First-principles data

* Rh3Cu3Ni2 (space group Amm2): PBEsol ρ 10.62 g cm⁻³, mean nearest-neighbor separation 2.535 Å, unit-cell parameter a 3.638 Å, b lattice parameter 7.262 Å, lattice constant c 7.303 Å, mean interatomic distance between nickel and its 12 nearest neighbouring atoms 2.564 Å
* Sc8Sn3GeN2 (space group Amm2, #38): r2SCAN ρ 4.865 g cm⁻³, mean nearest-neighbor separation 2.434 Å, unit-cell parameter a 6.141 Å, b lattice parameter 6.140 Å, lattice constant c 14.78 Å, mean interatomic distance between tin and its 9 nearest neighbouring atoms 3.058 Å